Calculated properties

Within r²SCAN, orthorhombic Pb3MgSeTe3 in Amm2 is found to have a formation energy per atom of -0.66 eV per atom.

rhombohedral Ge3Pb6C in R3m was studied in HSE06, where its formation energy per atom equals 0.62 eV per atom.

Ti2W2N3 in I4/mmm was studied in r²SCAN+SOC, where its formation energy per atom equals -1.08 eV per atom.

tetragonal AgCu2InSe4 in I-42m was studied in r²SCAN+SOC (remark: doubtful: it includes the strain energy of another functional's geometry), where its formation energy per atom equals -0.33 eV per atom.

Within PET-MAD-S 1.6+D3(BJ) (machine-learned potential), Na2PtI2Br4 in P-1 is found to have a formation energy per atom of -1.14 eV per atom.

rhombohedral ordered Cd0.4Zn0.6S in R3m was studied in LDA (remark: doubtful: it includes the strain energy of another functional's geometry), where its formation energy per atom equals -0.76 eV per atom.

Within LDA+SOC, tetragonal Sc2ZrNbGe2 in P-4m2 (remark: doubtful: it includes the strain energy of another functional's geometry) is found to have a formation energy per atom of -0.70 eV per atom.

tetragonal RhCu2Ga in P4/mmm was studied in PBEsol, where its formation energy per atom equals -0.32 eV per atom.

Within r²SCAN, monoclinic Ta2NbCN2 in Pm is found to have a formation energy per atom of -1.03 eV per atom.

Within PET-MAD-S 1.6 (machine-learned potential), tetragonal RbLi2CuSe2 in I4mm is found to have a formation energy per atom of -1.08 eV per atom.

orthorhombic NbW2C2N in Amm2 was studied in HSE06, where its formation energy per atom equals -0.48 eV per atom.

rhombohedral RbSnAs in R3m was studied in PBEsol, where its formation energy per atom equals -0.37 eV per atom.

Mo3RhPt2 in P4/mmm was studied in PBEsol+SOC (remark: doubtful: it includes the strain energy of another functional's geometry), where its formation energy per atom equals -0.26 eV per atom.

Zr2AuZn in P4/mmm was studied in HSE06, where its formation energy per atom equals -0.34 eV per atom.

monoclinic SrSb3 in C2/m was studied in rev-vdW-DF2 (remark: doubtful: it includes the strain energy of another functional's geometry), where its formation energy per atom equals -0.43 eV per atom.

Within r²SCAN, tetragonal Mn3NiN in P-4m2 is found to have a formation energy per atom of -0.38 eV per atom.

cubic ScMoCr4 in F-43m was studied in PBEsol, where its formation energy per atom equals 0.04 eV per atom.

Within PBEsol, tetragonal ordered KCaAs0.5P0.5 in P-4m2 is found to have a formation energy per atom of -0.65 eV per atom.

monoclinic Al2Ga2GeAs2Se in C2 was studied in r²SCAN+D3(BJ)-ATM+SOC (remark: doubtful: it includes the strain energy of another functional's geometry), where its formation energy per atom equals -0.45 eV per atom.

MgGeSe2 in P-3m1 was studied in PET-OMAD-S (machine-learned potential), where its formation energy per atom equals -0.69 eV per atom.

hexagonal LaAuSb in P6_3mc was studied in r²SCAN, where its formation energy per atom equals -1.04 eV per atom.

monoclinic GaAl2In2BAs6 in Cm was studied in r²SCAN+D3(BJ), where its formation energy per atom equals -0.29 eV per atom.

Within rev-vdW-DF2, tetragonal TiPt3 in I4/mmm is found to have a formation energy per atom of -0.84 eV per atom.

hexagonal Zn3Ru in P6_3/mmc was studied in r²SCAN, where its formation energy per atom equals -0.13 eV per atom.